Computed values

We ran optB86b-vdW on orthorhombic calcium magnesium nitride (Ca4MgN) [#63] and found that its calculated band gap is 0.0 eV.
When rhombohedral Ba2PI [#166] is calculated with DD-r2SCANH with spin-orbit coupling, the lowest direct band-to-band transition energy minus band gap in DD-r2SCANH is 0.00 eV.